1. a-SiO2 slab with 4.1 surface OH per nm², reaction O-[C4H12NSi]* + Hf(OtBu)4 → O-Hf(OtBu)3* + [C4H12NSi]OtBu (Hf(OtBu)4 = tetrakis(tert-butoxo)hafnium) at a full inhibitor layer of bis(dimethylamino)dimethylsilane (bound by SiMe2(NMe2)2 + H* → SiC4H12N* + C2H7N; 2.1 per nm²), less one molecule per cell,, 1.45 nm² surface unit cell: HSE06-D3(BJ)//r2SCAN+rVV10 (remark: not checked against measurements; crowded by its periodic images; from a constrained structure, not a true saddle; one patch of a glass that a learned potential made; the reference layer relaxed to a lower form; the slab has a lower form) activation barrier from the adsorbed state 2.10 eV
2. H-covered Si(001)-2×1, strained by +3.0% in its plane, reaction PH3(g) + H* → PH2* + H2(g) (exchange with a surface group; the two bonds swap partners) at a surface Si atom, surface cell area 2.51 nm²: RPBE//r2SCAN+rVV10 (remark: not checked against measurements) activation energy from the adsorbed state 2.09 eV, transition-state energy relative to the separated reactants 2.28 eV, activation energy of the reverse reaction starting from the adsorbed products 2.34 eV, ΔE‡_overall, largest rise from any state to a subsequent one, desorption step included 2.28 eV